First-principles data

compound & symmetry & case & functional & defect formation energy [eV] \\
\hline
Cu6NbTe8W & P-4m2 & neutral Nb antisite on the Te site (next to 3 Cu and 1 Nb), 32-atom cell, from the pure elements & DFT (r2SCAN) & 4.44 \\